DFT results

| compound | symmetry | functional | V/N [Å³/atom] |
|---|---|---|---|
| WMoS3Se | Pm | MACE-MPA-0+D3(BJ) (machine-learned potential) | 18 |
| AlCo4Mn2Si | No. 12 | MACE-MPA-0 (machine-learned potential) | 11 |
| ScPtNiGa | P63mc | DFT (PBEsol) | 15 |
| ordered Zn0.375Cd0.625S | No. 6 | SevenNet-l3i5 (machine-learned potential) | 24 |
| LiYS2 | I41/amd | HSE06 hybrid DFT | 20 |
| BaCa3Mg4P4H4 | I4mm | DFT (PBEsol) | 18 |
| NiFr2H4 | No. 139 | r2SCAN meta-GGA | 24 |
| AuSrSbTe3 | No. 11 | DFT (PBEsol) | 30 |
| MoSiGe | No. 65 | PET-OMat-S (machine-learned potential) | 14 |
| LaY3Au4Ge4 | C2/m | r2SCAN meta-GGA | 22 |
| BiSnAg | No. 107 | DFT (PBEsol) | 24 |
| Co3Re2CuSi3 | No. 38 | r2SCAN meta-GGA | 12 |
| Cu2YLaS2Te2 | No. 7 | PET-MAD-S 1.6+D3(BJ) (machine-learned potential) | 22 |
| ordered Si1.5Ge0.5C | No. 31 | DFT (PBEsol) | 13 |
| Cu2Au3Pd3 | No. 71 | r2SCAN meta-GGA | 15 |
| NbTa2TiC4 | No. 99 | DFT (PBEsol) | 11 |